ZrF4 on the Al-terminated (110) surface of D0₂₃ ZrAl3 by detailed balance with unit sticking on RPBE//rev-vdW-DF2 (remark: the same calculation in rev-vdW-DF2 missed its lab check on binding energies) => lg(k_des/s⁻¹) at T = 200 °C 7.1, lg(k_des/s⁻¹) at T = 300 °C 8.9, lg(k_des/s⁻¹) at T = 400 °C 10.2